Calculated properties

HSE06 (partly with r²SCAN force constants) + T-matrix and Boltzmann transport predicts that Mo on B's site in cubic BAs (F-43m) (charge -1, no free-carrier scattering, 1e20 defects/cm³) (remark: the same calculation in r2SCAN missed its lab check on dopants that give free carriers; from a small supercell, whose images affect the defect strongly) has a phonon thermal conductivity at room temperature with the defect's mass mismatch but unchanged force constants of 185 W/m-K and a lattice thermal conductivity κ<sub>L</sub> at room temperature including only the force-constant perturbation of the defect of 165 W/m-K.

HSE06 on r²SCAN geometries gives an O atom (bonded to 3 Ga; to 3 Ga and 1 Zn without the defect; 3.71 Å from the defect) at an O vacancy holding two H (charge +2; as one H on metal and a hydroxyl; the missing O was bonded to 2 Ga and 1 Zn; nearest metals Ga at 1.8 Å, Zn at 1.9 Å, Ga at 2.4 Å, In at 2.8 Å and Zn at 3.6 Å) in amorphous InGaZnO<sub>4</sub> cooled from the melt at 270 K/ps (remark: such values missed their lab check; a learned potential made the glass; includes a lasting rearrangement of the glass; the sign means little, as η is near 1) a ¹⁷O quadrupole coupling C_Q (eQV_zz/h) of -4.47 MHz.

rev-vdW-DF2 gives Me2NSiH3 on a clean Pd(111) surface (coverage 0.95 per nm², reacted: split into SiC2H7N (on Pd) and 2 × H (on Pd), 2 Si-H bonds opened) (remark: the same calculation in r2SCAN+rVV10 missed its lab check) an E<sub>ads</sub> for reactive adsorption from the gas phase (negative if exothermic) of -3.49 eV.

LC-ωPBE predicts that a near-interface Si dangling bond backed by three Si, SiO<sub>2</sub> on Si(001) (0.7 Å into the Si from interface 2, total charge 0, reaction: Si• + H2 → Si-H + H) (remark: one path at one site in one model; the released atom ends up bonded, not free; an end point may not be fully relaxed; the same calculation in HSE06 missed its lab check) has an energy change from the isolated neutral dangling bond and gaseous H<sub>2</sub> to the initial state of 0.05 eV and a ΔE<sub>rxn</sub> (separated reactants → separated products) of 0.98 eV.

scalar-relativistic PBE0 predicts that an isolated neutral B–Rb atom pair (lowest state found, E(AB) − E(A) − E(B)) (remark: not checked against measurements) has an interaction energy at a separation of 1.5 Å of 6.077 eV, an interaction energy at a separation of 1.6 Å of 4.194 eV, an interaction energy at a separation of 1.8 Å of 1.811 eV, an interaction energy at a separation of 2 Å of 0.444 eV, an interaction energy at a separation of 2.2 Å of -0.325 eV and an interaction energy at a separation of 2.4 Å of -0.700 eV.

DD-PBE0 on HSE06 geometries gives Au incorporated on the Si sublattice (Au<sub>Si</sub>) in alpha-quartz SiO<sub>2</sub> (P3<sub>2</sub>21) (charge 0, spin 1/2, about C1 symmetry, nucleus: Si with 4 O at 1.60 to 1.65 Å, 1.65 Å from the atom with the most spin) a spin density integrated over the atom's Voronoi cell of -0.005 electrons.

r²SCAN + Boltzmann transport gives Al<sub>2</sub>O<sub>3</sub>/Ir(110) interface with fcc Ir and a thin melt-quenched Al<sub>2</sub>O<sub>3</sub> layer (layer with 52 atoms nm⁻², mean of 2 structures, cell cross-section 125 Å²) (remark: this method missed its lab check; a learned potential made the layer) a complement of the specularity parameter, 1 - p (0 for specular scattering) of 0.717, a surface-scattering contribution to the resistivity–thickness product per surface, thick-film limit, averaged over current directions of 5.01 μΩ cm nm, a thickness-normalized surface resistivity contribution, Δρ·t per surface, thick film, [1-10] current direction of 3.84 μΩ cm nm and a thickness-normalized surface resistivity contribution, Δρ·t per surface, thick film, [001] current direction of 6.17 μΩ cm nm.

HSE06 (relaxed in HSE06) gives a substitutional nitrogen impurity (N_O) in amorphous In-Ga-Zn-O of composition In:Ga:Zn = 2:1:2 (site: O, original bond lengths: O–Zn 2.03 and 2.08 Å, O–In 2.11 and 2.25 Å) (remark: a learned potential made the glass; not checked against measurements, and a related check on crystals missed; one site in one model; the glass itself moved as HSE06 relaxed it) an incorporation energy of ½N<sub>2</sub> into the O vacancy (initial charge 0, final charge -1, Fermi energy at the CBM, negative if exothermic) of 0.73 eV and an incorporation energy of ½N<sub>2</sub> into the O vacancy (initial charge +2, final charge -1, Fermi energy at the CBM, negative if exothermic) of 1.31 eV.

optB88-vdW//rev-vdW-DF2 gives the reaction TiF4* + H* → TiF3* + HF* on Si-terminated C54-TiSi2(111) (remark: this method puts whole depositions too far uphill) a reaction energy for separately adsorbed reactants and products of 1.06 eV.

DD-r²SCAN gives Cu incorporated on the Ga sublattice (Cu<sub>Ga</sub>) in cubic GaP (energetically preferred configuration in each charge state) (remark: not checked against measurements) a (0/−) CTL above the VBM of 0.37 eV, a d(E<sub>T</sub> − E<sub>V</sub>)/dp, 0/-1 level of -1 meV/GPa and a linear pressure coefficient of E<sub>CBM</sub> − ε(0/-1) of -16 meV/GPa. Experimentally, GaP (F-43m) has a defect level above the valence band of 0.5 eV (for Cu, acceptor, radiative Cu level, approximate).

r²SCAN-D4//ωB97X-D3(BJ) gives the gas-phase ion-pair formation e⁻ + Nb(NMe2) → Nb⁺ + NMe2⁻ + e⁻ (remark: not checked against measurements; an atom's spin-orbit lowering may be too small) a reaction threshold energy from thermochemistry at 0 K of 10.01 eV.

DD-r²SCAN gives Ag incorporated on the Si sublattice (Ag<sub>Si</sub>) in beta-Si<sub>3</sub>N<sub>4</sub> (N↑ − N↓ equivalent to 3 μB at q = 0 and 2 μB at q = -1) (remark: such barriers missed their lab check, and real ones can be far lower) a non-radiative hole-capture barrier by Marcus theory, starting from charge state -1 of 0.21 eV.

rev-vdW-DF2 predicts that atomic Cu adsorbed on Al-terminated θ-CuAl2(001) precovered with 2.7 Al per nm² (surface cell area 1.46 nm²) (remark: this method missed its lab check on clean surfaces) has a formation energy with solid elemental Cu as reference of -0.18 eV.

HSE gives interstitial N next to interstitial O in 4H-SiC (P63mc) (4H polytype, charge 0, spin 1/2, about Cs symmetry, nucleus: C with 4 Si at 1.84 to 1.91 Å, 2.67 Å from the atom with the most spin, mean of 2 alike) (remark: this charge is never the stable one) an isotropic ¹³C hyperfine coupling constant of 13.0 MHz, a ¹³C anisotropic hyperfine parameter b (A∥ = a + 2b) of 2.25 MHz, a spin density integrated over the atom's Voronoi cell of 0.019 electrons, a spin-up minus spin-down s occupation in the atom's PAW sphere of 0.002 electrons and an integrated p spin density inside the atomic PAW sphere of 0.011 electrons.

B2GP-PLYP-D3(BJ)//ωB97X-D3(BJ) predicts that gas-phase dissociative attachment (e + Al(SiH<sub>3</sub>)<sub>3</sub> → SiH<sub>3</sub> + Al(SiH<sub>3</sub>)<sub>2</sub>⁻) (remark: not checked against measurements) has a reaction threshold energy from thermochemistry at 0 K of 1.09 eV.

transition-state theory on r²SCAN+rVV10 gives the reaction CoCp2 → C10H9Co* + H* (by C-H scission; CoCp2 = bis(cyclopentadienyl)cobalt) at a full inhibitor layer of acetylacetone (enol) (bound by Hacac → C5H7O2* + ½ H2; 2.7 per nm²) on pristine Cu(111) (1.48 nm² periodic slab, gas held at 10 Pa) (remark: not checked against measurements; the inhibitors move aside, over an unknown barrier; with estimated vibrations) a k<sub>B</sub> T² d ln k/dT for the reaction from the adsorbed state at 250 °C of 1.48 eV, a log10(ν / s⁻¹) of the reaction out of the adsorbed state at 250 °C of 11.2, a log10 of the rate constant from the adsorbed state in s⁻¹ at 250 °C of -3.0, a base-10 logarithm of the reverse rate coefficient in s⁻¹ at 250 °C of 3.6 and a base-10 logarithm of the reactive sticking coefficient, 250 °C of -13.6.

DD-PBE0 predicts that an intact O<sub>2</sub> molecule in the interstitial space of amorphous In–Ga–Zn oxide (In/Ga/Zn = 4/2/3) (void-edge site that at charge 0 holds end-on triplet O<sub>2</sub>, distal O not bonded to a metal, proximal O 2.59 Å from In, E<sub>F</sub> at the conduction band bottom, measured against gas-phase O<sub>2</sub>) (remark: a learned potential made the glass; not checked against measurements, and a related check on crystals missed; without dispersion; one site in one model; includes a lasting rearrangement of the glass) has a charged-state formation energy (q = -1) of -0.15 eV.

r²SCAN predicts that B19 MoRh (Pmma) (remark: not checked against measurements; the lattice has imaginary phonons at 295 K in one or more functionals) has a Sharvin conductance per unit area through the (001) plane of 0.963 ×10¹⁵ S/m², a Sharvin conductance per unit area through the (100) plane of 1.08 ×10¹⁵ S/m², a Sharvin conductance per unit area through the (010) plane of 1.28 ×10¹⁵ S/m², a Sharvin conductance per unit area through the (110) plane of 1.30 ×10¹⁵ S/m², a Sharvin conductance per unit area through the (101) plane of 1.10 ×10¹⁵ S/m² and a Sharvin conductance per unit area through the (011) plane of 1.24 ×10¹⁵ S/m².

LAK on r²SCAN geometries gives an O atom (bonded to 2 In, 1 Ga and 1 Zn; 2.62 Å from the defect) at interstitial H (charge -1; as H on metal; nearest metals Zn at 1.7 Å, In at 1.9 Å, Zn at 2.3 Å, In at 2.7 Å and In at 3.3 Å) in a-InGaZnO (In:Ga:Zn = 3:1:1) (remark: such values missed their lab check; a learned potential made the glass; usually not the lowest form at this charge; includes a lasting rearrangement of the glass) a ¹⁷O quadrupole coupling C_Q (eQV_zz/h) of -3.15 MHz.

r²SCAN+rVV10 gives the reaction Si-H* + Hf(NEt2)4 → Si-Hf(NEt2)3* + HNEt2 (ligand exchange on a hydrogen-ended surface) on Si(100)-(2×1)-H with singly H-terminated dimer atoms (1.18 nm² surface cell) (remark: not checked against measurements; a lower path may exist; crowded by its periodic images) an activation energy from the adsorbed state of 0.68 eV, a transition-state energy relative to the separated reactants of -0.21 eV and an E<sub>b</sub>,rev referenced to the adsorbed products of 0.26 eV.

r²SCAN+rVV10 predicts that the ligand transfer O* + Hhfac → O-H* + hfac*, which hands hfac to a top Hf atom (originally bonded to 6 O) on clean m-HfO<sub>2</sub>(-111) (1.31 nm² surface cell) (remark: not checked against measurements; no saddle was found; the barrier from the intact adsorbed state is unknown) has a ΔE‡ relative to the initial state of 0.00 eV.

r²SCAN-D4//ωB97X-D3(BJ) predicts that the gas-phase dissociation TaPhF4 → TaPhF3 + F (remark: not checked against measurements) has a bond dissociation energy D_0 of 6.22 eV.

HISS predicts that the Y–vacancy complex (Y<sub>Al</sub>–Vac<sub>Al</sub>) in wurtzite AlN (μ<sub>tot</sub>(q = -1) = 2 μB, μ<sub>tot</sub>(q = -2) = 1 μB, q = -1 in a metastable atomic configuration) (remark: this method missed its lab check) has a (−/2−) CTL above the VBM of 2.67 eV and a (−/2−) CTL below the CBM of 3.95 eV.

r²SCAN predicts that an O atom (neighbours Ga at 1.87 Å (which has 4 O), Ga at 1.88 Å (4 O), Zn at 2.01 Å (5 O); H at 2.16 Å; 2.16 Å from the defect) at interstitial H (charge 0; as H on metal; nearest metals Zn at 1.9 Å, Ga at 1.9 Å, Ga at 2.2 Å, Ga at 2.9 Å and Zn at 2.9 Å) in amorphous gallium-zinc oxide (5:1 Ga:Zn) (remark: a learned potential made the glass; this form is never the stable one in HSE06) has a s-like net spin within the atom's PAW radius of 0.003 electrons and a p component of the local spin magnetization in the PAW sphere of 0.083 electrons.